Simulation summary

- SiSr₄Zn₃ [Pmm2, #25], Hᵢ (q = 0) defect, 32-atom simulation cell: r2SCAN density of states within about 0.4 eV of the Fermi level 0.644 states/eV per atom
- Co₂LaPSi [I4mm, #107], Oᵢ (q = 0) defect, 25-atom simulation cell: PBEsol+DMFT largest lasting moment of a d shell in the paramagnet 0.624 μB, largest instantaneous moment of a d shell 1.481 μB
- Ag₂GeIn₂O₆ [C2/m, #12]: PBEsol (remark: doubtful) mean electronic relative permittivity 4.511, long-wavelength refractive index (mean over directions) 2.124
- Al₃InSb₄ [Cm, #8], (010)-oriented surface, d_slab = 8.9 Å: LDA (remark: doubtful: it includes the strain energy of another functional's geometry) surface energy 0.66 J/m²
- Al₆NbTi [C2/m, #12], (010)-oriented surface, d_slab = 5.7 Å: PBEsol density of states within about 0.2 eV of the Fermi level 0.787 states/eV per atom
- Ti4CrAlN2 [P-6m2]: PBEsol+DMFT largest lasting moment of a d shell in the paramagnet 2.998 μB, largest instantaneous moment of a d shell 3.439 μB
- CrO₄Pd [I4₁md, #109], (110)-oriented surface, d_slab = 8.9 Å: LDA (remark: doubtful: it includes the strain energy of another functional's geometry) surface energy 0.92 J/m²
- BaF₁₂Rh₂ [P1̄, #2], V_Rh (q = 0) defect, 30-atom simulation cell: r²SCAN+rVV10 net spin moment of the cell 9 μB, largest spin moment on one atom 1.164 μB